Computed values

Calculations on the product complex of the gas-phase reaction Si(CH3)2(N(CH3)2)2 + cyclo[NHSiH2NHSiH2] → Si(CH3)2(N(CH3)2)(cyclo[NSiH2NHSiH2]) + HN(CH3)2 (singlet; second reactant: a molecular model of a silazane ring of two Si; surface modeled: silicon nitride) with PBE0-D3(BJ)//ωB97X-D3(BJ) (remark: not checked against measurements; a structure keeps a stray imaginary mode) yield an enthalpy at 298 K relative to the separated reactants of -72.9 kJ/mol.
Calculations on the reactant complex of the gas-phase reaction Al(CH3CH(CH3)O)(CH3)2 + SiH(OSiH3)3 → AlH(CH3CH(CH3)O)(CH3) + Si(CH3)(OSiH3)3 (singlet; second reactant: a molecular model of a hydride; surface modeled: silica) with r2SCAN-D4//ωB97X-D3(BJ) (remark: not checked against measurements) yield an enthalpy at 298 K relative to the separated reactants of -95.1 kJ/mol.
With ωB97M-V//ωB97X-D3(BJ), we obtain for an intermediate of the gas-phase reaction Al(CH3CH(CH3)O)(CH3)2 + HOSiH2OSiH2OH → Al(OSiH2OSiH2OH)(CH3CH(CH3)O)(CH3) + CH4 (singlet, whose only reacting bonds are the old H-O and the new Al-O and the new H-C; path: direct proton transfer from the second OH; second reactant: a molecular model of a pair of neighbouring silanols; surface modeled: silica) (remark: not checked against measurements) an enthalpy at 298 K relative to the separated reactants of -237.6 kJ/mol.
Calculations on the reactant complex of the gas-phase reaction MoH2Cp2 + C6H5OH → MoH(OC6H5)Cp2 + H2 (singlet; second reactant: a molecular model of a phenolic hydroxyl; surface modeled: an oxidised carbon mask, or a resist) with ωB97M-V//ωB97X-D3(BJ) (remark: not checked against measurements) yield an enthalpy at 298 K relative to the separated reactants of -37.2 kJ/mol.
With r2SCAN-D4//ωB97X-D3(BJ), we obtain for the reactant complex of the gas-phase reaction Si(CH3)3(N(CH3)2) + Si(OH)3(Si(OH)3) → Si(CH3)3(Si(OH)3) + Si(OH)3(N(CH3)2) (singlet; second reactant: a molecular model of an oxygen vacancy, which is an Si-Si bond; surface modeled: silica) (remark: not checked against measurements) an enthalpy at 298 K relative to the separated reactants of -50.0 kJ/mol.
With ωB97M-V//ωB97X-D3(BJ), we obtain for the reactant complex of the gas-phase protolysis WH2Cp2 + HI → WH2CpI + CpH (singlet) (remark: not checked against measurements) an enthalpy at 298 K relative to the separated reactants of -28.6 kJ/mol.
Calculations on the complexed product pair [HF···Si(OSiH3)3(SCH2CH3)] from the reaction of CH3CH2SH with SiF(OSiH3)3 in the gas phase (singlet; second reactant: a molecular model of a fluoride; surface modeled: silica) with PW6B95-D3(BJ)//ωB97X-D3(BJ) (remark: not checked against measurements) yield an enthalpy at 298 K relative to the separated reactants of 59.2 kJ/mol.
Calculations on the pre-reaction complex for the gas-phase reaction MoOF4 + Si(OOH)(OSiH3)3 → MoO(OOSi(OSiH3)3)F3 + HF (singlet; second reactant: a molecular model of a hydroperoxide; surface modeled: silica) with PBE0-D3(BJ)//ωB97X-D3(BJ) (remark: not checked against measurements) yield an enthalpy at 298 K relative to the separated reactants of -69.1 kJ/mol.
Calculations on the HfI4···cyclo[OSiH2OSiH2] reactant complex leading to Hf(OSiH2OSiH2I)I3 in the gas phase (singlet; second reactant: a molecular model of a siloxane ring of two Si; surface modeled: silica) with r2SCAN-D4//ωB97X-D3(BJ) (remark: not checked against measurements) yield an enthalpy at 298 K relative to the separated reactants of -74.8 kJ/mol.
Calculations on the product complex of the gas-phase ligand exchange Ga(CH3)3 + Al(CH3)2Cl → Ga(CH3)2Cl + Al(CH3)3 (singlet) with PBE0-D3(BJ)//ωB97X-D3(BJ) (remark: not checked against measurements) yield an enthalpy at 298 K relative to the separated reactants of -74.5 kJ/mol.
With PBE0-D3(BJ)//ωB97X-D3(BJ), we obtain for an intermediate of the gas-phase ligand exchange HfCl4 + BH3 → HfHCl3 + BH2Cl (singlet, with both the old and the new bonds) (remark: not checked against measurements) an enthalpy at 298 K relative to the separated reactants of -87.1 kJ/mol.
With PW6B95-D3(BJ)//ωB97X-D3(BJ), we obtain for the product complex of the gas-phase protolysis Cu(dmap)2 + HCl → Cu(dmap)Cl + Hdmap (doublet; Hdmap: 1-dimethylamino-2-propanol, dmap: 1-dimethylamino-2-propoxide) (remark: not checked against measurements) an enthalpy at 298 K relative to the separated reactants of -120.3 kJ/mol.
With PBE0-D3(BJ)//ωB97X-D3(BJ), we obtain for the reactant complex of the gas-phase abstraction Ru(cymene)(tmm) + OH → Ru(cyclo[C(CH(CH2)(CH3))CHCHC(CH3)CHCH])(tmm) + H2O (doublet; cymene: p-cymene, tmm: trimethylenemethane) (remark: not checked against measurements) an enthalpy at 298 K relative to the separated reactants of -122.2 kJ/mol.
Calculations on the product complex of the gas-phase silylation Rh(cod)Cp + SiH4 → Rh(SiH3)(cod) + CpH (singlet; cod: 1,5-cyclooctadiene) with PW6B95-D3(BJ)//ωB97X-D3(BJ) (remark: not checked against measurements) yield an enthalpy at 298 K relative to the separated reactants of 37.0 kJ/mol.
Calculations on the reactant complex of the gas-phase oxidative addition Ru(PhEt) + H2O → RuH(PhEt)(OH) (triplet; PhEt: ethylbenzene) with PBE0-D3(BJ)//ωB97X-D3(BJ) (ωB97X-V for some structures) (remark: not checked against measurements) yield an enthalpy at 298 K relative to the separated reactants of -46.5 kJ/mol.
Calculations on an intermediate in the addition reaction MoOF4 + BCl3 → Mo(BCl2O)ClF4 in the gas phase (singlet, with both the old and the new bonds) with r2SCAN-D4//ωB97X-D3(BJ) (remark: not checked against measurements) yield an enthalpy at 298 K relative to the separated reactants of 22.1 kJ/mol.
Calculations on the product complex of the gas-phase ligand exchange TiCl4 + Al(CH3)3 → Ti(CH3)Cl3 + Al(CH3)2Cl (singlet) with ωB97M-V//ωB97X-D3(BJ) (remark: not checked against measurements) yield an enthalpy at 298 K relative to the separated reactants of -87.9 kJ/mol.
Calculations on the reactant complex of the gas-phase ligand exchange MoCl4 + Zn(C2H5)2 → Mo(C2H5)Cl3 + Zn(C2H5)Cl (triplet) with PW6B95-D3(BJ)//ωB97X-D3(BJ) (remark: not checked against measurements) yield an enthalpy at 298 K relative to the separated reactants of -38.4 kJ/mol.
Calculations on the reactant complex of the gas-phase insertion MoOCl4 + SiCl2 → MoO(SiCl3)Cl3 (singlet) with r2SCAN-D4//ωB97X-D3(BJ) (remark: not checked against measurements) yield an enthalpy at 298 K relative to the separated reactants of -38.7 kJ/mol.
Calculations on an intermediate of the gas-phase reaction Hf(MeCp)2(CH3)2 + HOSiH2OSiH2OH → Hf(OSiH2OSiH2OH)(MeCp)(CH3)2 + MeCpH (singlet, whose only reacting bonds are the old H-O and the new Hf-O and the new H-C; path: direct proton transfer from the second OH; second reactant: a molecular model of a pair of neighbouring silanols; surface modeled: silica; MeCpH: 1-methylcyclopentadiene) with r2SCAN-D4//ωB97X-D3(BJ) (remark: not checked against measurements) yield an enthalpy at 298 K relative to the separated reactants of -58.3 kJ/mol.
With PW6B95-D3(BJ)//ωB97X-D3(BJ), we obtain for an intermediate formed when RuOF4 undergoes gas-phase ligand exchange with AlCl3 to yield RuOClF3 and AlCl2F (singlet, with both the old and the new bonds) (remark: not checked against measurements) an enthalpy at 298 K relative to the separated reactants of -120.4 kJ/mol.
With r2SCAN-D4//ωB97X-D3(BJ), we obtain for an intermediate of the gas-phase reaction RuCp2 + SiF(OSiH3)3 → RuCpF + Si(OSiH3)3(cyclo[CHCHCHCHCH]) (singlet, with both the old and the new bonds; second reactant: a molecular model of a fluoride; surface modeled: silica) (remark: not checked against measurements) an enthalpy at 298 K relative to the separated reactants of 209.6 kJ/mol.
Calculations on the post-reaction complex for the gas-phase silyl transfer Co(CH2CHCH2)(CO)3 + SiH4 → Co(SiH3)(CO)3 + CH3CHCH2 (singlet) with r2SCAN-D4//ωB97X-D3(BJ) (remark: not checked against measurements) yield an enthalpy at 298 K relative to the separated reactants of -69.1 kJ/mol.
Calculations on the reactant complex of the gas-phase ligand exchange Ni(CH2CHCH2)Cp + Al(CH3)3 → Ni(CH2CHCH2)(CH3) + Al(CH3)2Cp (singlet) with PW6B95-D3(BJ)//ωB97X-D3(BJ) (remark: not checked against measurements) yield an enthalpy at 298 K relative to the separated reactants of -34.6 kJ/mol.
With ωB97M-V//ωB97X-D3(BJ), we obtain for the pre-reactive complex for the oxidative addition reaction IrCl3 + SiH4 → IrH(SiH3)Cl3 in the gas phase (triplet) (remark: not checked against measurements; strong spin-orbit coupling is left out) an enthalpy at 298 K relative to the separated reactants of -3.8 kJ/mol.
Calculations on the post-reaction complex for the gas-phase ligand metathesis MoF5 + AlCl3 → MoClF4 + AlCl2F (doublet) with PW6B95-D3(BJ)//ωB97X-D3(BJ) (ωB97X-V for some structures) (remark: not checked against measurements) yield an enthalpy at 298 K relative to the separated reactants of -180.4 kJ/mol.
With PBE0-D3(BJ)//ωB97X-D3(BJ), we obtain for the reactant complex of the gas-phase reaction MoO2Br2 + Si(OH)(CH3)(OSiH3)2 → MoO2(OSi(CH3)(OSiH3)2)Br + HBr (singlet; second reactant: a molecular model of a silanol beside a methyl; surface modeled: a low-k organosilicate) (remark: not checked against measurements) an enthalpy at 298 K relative to the separated reactants of -44.9 kJ/mol.
With PW6B95-D3(BJ)//ωB97X-D3(BJ), we obtain for the entrance-channel complex of the protolysis ScCl3(g) + (CH3)2NNH2(g) → Sc(CH3N(CH3)NH)Cl2(g) + HCl(g) (singlet) (remark: not checked against measurements) an enthalpy at 298 K relative to the separated reactants of -175.3 kJ/mol.
With PW6B95-D3(BJ)//ωB97X-D3(BJ), we obtain for the reactant complex of the gas-phase abstraction Ru(CH3)Cp(CO)2 + OH → Ru(CH2)Cp(CO)2 + H2O (doublet) (remark: not checked against measurements) an enthalpy at 298 K relative to the separated reactants of -13.0 kJ/mol.
With ωB97M-V//ωB97X-D3(BJ), we obtain for the reactant complex of the gas-phase reaction Si(CH3)3(N(CH3)2) + SiH3OH → Si(CH3)3(OSiH3) + HN(CH3)2 (singlet; second reactant: a molecular model of a lone silanol, in its smallest model; surface modeled: silica) (remark: not checked against measurements) an enthalpy at 298 K relative to the separated reactants of -36.1 kJ/mol.
Calculations on the reactant complex of the gas-phase reaction Hf(CH3O)3Cp + Si(OH)(CH3)(OSiH3)2 → Hf(OSi(CH3)(OSiH3)2)(CH3O)2Cp + CH3OH (singlet; second reactant: a molecular model of a silanol beside a methyl; surface modeled: a low-k organosilicate) with ωB97M-V//ωB97X-D3(BJ) (remark: not checked against measurements) yield an enthalpy at 298 K relative to the separated reactants of -65.4 kJ/mol.
Calculations on the entrance-channel complex of the gas-phase GeCl2 + H → GeCl + HCl abstraction (doublet) with PW6B95-D3(BJ)//ωB97X-D3(BJ) (remark: not checked against measurements) yield an enthalpy at 298 K relative to the separated reactants of -136.0 kJ/mol.